{"formula": "Nb₆PbBi", "sg": "Pm3̄", "xc": "r2SCAN meta-GGA", "density [g/cm³]": 10.54, "energy above competing phases [meV/atom]": 9, "cohesive energy [eV/atom]": 5.48, "states at Fermi level [per eV per atom]": 0.96}
{"formula": "Mg₃ZnO₄", "sg": "Pm3̄m", "xc": "r2SCAN meta-GGA", "net moment [μB/atom]": 0.00}
{"formula": "SnH₂B₂O₅", "sg": "Cm", "xc": "r2SCAN+rVV10", "density [g/cm³]": 3.95, "energy above competing phases [meV/atom]": 39, "cohesive energy [eV/atom]": 5.39}
{"formula": "RbHgBr₃", "sg": "R3̄c", "xc": "r2SCAN+rVV10", "density [g/cm³]": 5.31, "energy above competing phases [meV/atom]": 40, "cohesive energy [eV/atom]": 2.32}
{"formula": "rocksaline MgWN₂", "case": "temperature: 300", "xc": "r2SCAN meta-GGA", "lattice thermal conductivity in its best direction at 300 K by the Boltzmann equation in r2SCAN [W/(m K)]": 96.84, "mean lattice thermal conductivity with one isotope of each element at 300 K by the Boltzmann equation in r2SCAN [W/(m K)]": 89.63, "share of the heat-carrying phonons' scattering that is by four-phonon collisions at 300 K by the Boltzmann equation in r2SCAN [%]": 3, "free path beyond which half of the heat is carried at 300 K by the Boltzmann equation in r2SCAN [nm]": 121.8}
{"formula": "Nowotny–Juza LiZnP", "xc": "r2SCAN meta-GGA", "electronic permittivity": 8.77, "lowest optical vibration at Γ [cm⁻¹]": 233, "highest vibration at Γ, with the longitudinal shift [cm⁻¹]": 427}
{"formula": "CaCu5-type LaCu₅", "sg": "P6/mmm", "xc": "r2SCAN meta-GGA", "density [g/cm³]": 8.13, "energy above competing phases [meV/atom]": -13, "cohesive energy [eV/atom]": 4.04, "states at Fermi level [per eV per atom]": 0.61}
{"formula": "Zn₂P₂Se₆", "sg": "P1̄", "xc": "r2SCAN meta-GGA", "mean electron mass [m_e]": 0.40}
{"formula": "Mg₂PI", "sg": "R3̄m", "xc": "r2SCAN+rVV10", "mean electron mass [m_e]": 0.48}
{"formula": "Li2ZnSiO4", "sg": "I-42m", "xc": "r2SCAN meta-GGA", "net moment [μB/atom]": 0.00}
{"formula": "Th₂PPo", "sg": "R3̄m", "xc": "DFT (PBEsol)", "phonon-limited resistivity at 300 K along the best direction [μΩ cm]": 18.73, "ratio of the highest to the lowest resistivity by direction": 8.68, "phonon-limited resistivity at 77 K by Ziman's formula [μΩ cm]": 5.39, "rise of the phonon-limited resistivity with temperature at 300 K [% per K]": 0.35, "Drude lifetime of the electrons at 300 K [fs]": 14.2, "plasma energy in PBEsol [eV]": 3.60}
{"formula": "Cs₂TlBiI₆", "sg": "R3̄", "xc": "r2SCAN+rVV10", "net moment [μB/atom]": 0.00}